With PBEsol, static, by perturbation theory, we obtain for orthorhombic KAlTiO4 (space group Pnn2) a powder d_eff in the static limit of 2.03 pm/V and a largest zero-frequency second-harmonic coefficient d for co-polarized fields of 3.07 pm/V.
With r2SCAN, static, by perturbation theory, we obtain for barylite-1O (BaBe2Si2O7) a powder d_eff in the static limit of 0.48 pm/V and a static SHG coefficient d for parallel polarizations in the optimal direction of 0.84 pm/V.
With r2SCAN, static, by perturbation theory, we obtain for hexagonal Na3Sr3GaP4 (space group P63mc) a powder d_eff in the static limit of 13.41 pm/V and a largest zero-frequency second-harmonic coefficient d for co-polarized fields of 21.28 pm/V.
With r2SCAN, static, by perturbation theory, we obtain for Ba2TiSi2O8 (space group P4bm) a powder d_eff in the static limit of 2.98 pm/V and a static SHG coefficient d for parallel polarizations in the optimal direction of 3.43 pm/V.